At the r2SCAN+rVV10 level, Y2Cs3I9 (space group P63/mmc) shows a theoretical band gap of 2.88 eV.
At the DFT-r2SCAN level, KCd4V3O12 (space group Cc) shows an electron mass (along c) of 1.4 m_e, an electron mass (normal to the bc plane) of 26 m_e and an electron mass (along b) of 28 m_e.
According to DFT-r2SCAN, CoTaZr (space group Fmmm) has a volume of 16.5 Å³/atom.
According to DFT-r2SCAN, RbNiC2N2Cl (space group I4/mmm) has a volume of 19.5 Å³/atom.
According to r2SCAN+rVV10, C11H9CdN7O4 (space group P-1) has a mean Bader basin volume (Cd) of 14.8 Å³, a mean Bader basin volume (C) of 10.1 Å³, a mean Bader basin volume (O) of 14.9 Å³, a mean Bader basin volume (N) of 11.9 Å³ and a mean Bader basin volume (H) of 6.0 Å³.
According to DFT-r2SCAN, ScAgBaSe2S (space group Cmcm) has a gap slope with pressure of -27.7 meV/GPa, a theoretical gap slope with log volume of 1.50 eV, a theoretical least direct gap slope with log volume of 0.96 eV and a hydrostatic bulk modulus of 54.3 GPa.
At the r2SCAN+rVV10 level, ordered Ba1.5Ca0.5Pd (space group C2/m) shows a states at the Fermi level of 0.44 per eV per atom.
According to r2SCAN+rVV10, Sn2Y5Sb2 (space group Cmce) has an electrons per atom (filled shells, Sb 5s) of 1.5, a band centre from the Fermi level (filled shells, Sb 5s) of -9.74 eV, an electrons per atom (filled shells, Sb 5p) of 3.9 and a band centre from the Fermi level (filled shells, Sb 5p) of -2.91 eV.